{"compound": "cubic ZrCu2Si", "space_group": "Fm-3m", "method": "DFT-PBE", "energy of formation [eV per atom]": -0.16}